Calculated properties

According to r2SCAN+rVV10, AlInS2Se [Cmc2_1, #36] has an elastic constant C11 of 105 GPa, an elastic constant C12 of 18.9 GPa, an elastic constant C13 of 31.0 GPa, an elastic constant C22 of 37.7 GPa, an elastic constant C23 of 13.5 GPa and an elastic constant C33 of 124 GPa.
At the r2SCAN level, the Sr-Mg-Al compound Sr4Mg3Al5 [P6_3/mmc, #194] shows an elastic constant C11 of 79.2 GPa, an elastic constant C12 of 20.1 GPa, an elastic constant C13 of 18.1 GPa, an elastic constant C33 of 75.9 GPa and an elastic constant C44 of 31.2 GPa.
At the r2SCAN level, the Zr-Ta-Fe compound ZrTaFe [Imma, #74] shows an elastic constant C11 of 256 GPa, an elastic constant C12 of 96.6 GPa, an elastic constant C13 of 96.0 GPa, an elastic constant C22 of 263 GPa, an elastic constant C23 of 124 GPa and an elastic constant C33 of 195 GPa.
According to r2SCAN, KCu(CO3)F [Pmc21] has an elastic constant C44 of 36.2 GPa, an elastic constant C55 of 18.8 GPa and an elastic constant C66 of 15.5 GPa.